Mg4La2PtAg in Amm2
functional: HSE03
DOS within ~0.4 eV of EF: 0.525 states/eV per atom

Sc2Pd2Ag(1 0 0) in P4/mbm, 7.3 Å thick layer
functional: r2SCAN+SOC
work function Φ: 3.33 eV

Ru2CoCu(11-20) in P-6m2, 5.2 Å thick layer
functional: LDA
remark: doubtful: it includes the strain energy of another functional's geometry
surface energy γ: 3.40 J m-2

SrH2S2 in P-3m1, neutral V_S defect, relative to the pure elements, supercell of 45 atoms
functional: vdW-DF-C09
remark: doubtful: it includes the strain energy of another functional's geometry
formation energy: 2.24 eV

Sc7AlN8 in Pmmm, P_N defect (site 1 of 4), sublattice concentration 1/16
functional: r2SCAN+D3(BJ)-ATM
substitution energy E_sub: 3.25 eV

VIr3 in Pm-3m, Ti_V defect, sublattice concentration 1/8
functional: GGA-PBEsol
DOS within ~0.4 eV of EF: 0.611 states/eV per atom

IrIn(0 1 0) in C2/m, 6.7 Å thick layer
functional: r²SCAN
work function Φ: 4.69 eV

Ag3In(1 0 0) in I4/mmm, 4.2 Å thick layer
functional: HSE
work function Φ: 4.19 eV

PuTa2Rh9 in P-3m1
functional: HSE
remark: doubtful: it includes the strain energy of another functional's geometry
PuRh3–TaRh3 mixing energy (Pm-3m endmembers as reference): -246.4 meV per atom

HfSn2S3Se3 in R3, nanosheet, 2 monolayers
functional: optPBE-vdW
calculated Eg (direct): 0.803 eV

SrAgTeF in P4/nmm
functional: HSE
calculated electronic band gap: 2.19 eV

Ba3LaO4(0 1 0) in C2/m, 9.4 Å thick layer
functional: HISS
work function Φ: 2.55 eV

MgZnGe3O8 in Cm
functional: LDA
calculated maximum bandgap in the neighbourhood of the Fermi energy: 2.845 eV
calculated energy gap between occupied and unoccupied states: 2.845 eV

YAgSSe in R-3m
functional: r2SCAN+D3(BJ)
mh* (harmonic average over directions): 1.091 mₑ

Ba2NiPtGe6 in Amm2
functional: MACE-MPA-0 (machine-learned potential)
polycrystalline shear wave velocity: 2.214 km/s
Debye temperature from elastic constants: 263.8 K

cubic CaSiO3 perovskite in Pm-3m
functional: optB88-vdW
calculated maximum bandgap in the neighbourhood of the Fermi energy: 4.020 eV
calculated energy gap between occupied and unoccupied states: 4.020 eV

TiRu2Si in Fm-3m
functional: SevenNet-l3i5 (machine-learned potential)
bulk modulus B: 266 GPa

Ge3S2Se in P21/m, P_S defect (site 1 of 2), 12.5% P doping
functional: M11-L
calculated maximum bandgap in the neighbourhood of the Fermi energy: 0.922 eV
calculated energy gap between occupied and unoccupied states: 0.000 eV

Hf3Pt2PdZnIn2 in Amm2, (010) surface, 19.3 Å film
functional: HSE
DOS within ~0.2 eV of EF: 0.368 states/eV per atom

LaIrSb in P31m, neutral V_Sb defect, relative to the pure elements, supercell of 27 atoms
functional: OFR2
remark: doubtful: it includes the strain energy of another functional's geometry
formation energy: 1.52 eV

kesterite copper zinc tin selenide in I-4, Ga_Cu defect (site 1 of 2), sublattice concentration 1/8
functional: PET-OMAD-S+D3(BJ) (machine-learned potential)
substitution energy E_sub: 0.32 eV

MoSi7C8 in P3m1, B_C defect (site 2 of 8), 12.5% B doping
functional: MN12-SX
DOS within ~0.4 eV of EF: 0.111 states/eV per atom

Sc3Pd2Al3Ga in P-6
functional: HSE
calculated electronic band gap: 0.00 eV

AlGaNb2O8 in Cm
functional: GGA-PBEsol
E_form: -2.70 eV per atom